Calculated properties

Task: estimate the r2SCAN result for AlRhO3 [P63/mmc] (temperature: 300, grain: 20).
Answer: Γ_4ph/Γ_total of heat-carrying phonons at 300 K (r2SCAN, BTE) 2 % and κ-weighted median phonon MFP (r2SCAN, BTE, 300 K) 118.3 nm

Task: estimate the r2SCAN result for In5Pd8Ti3 [Pm-3m].
Answer: magnetization M 0.00 μB/atom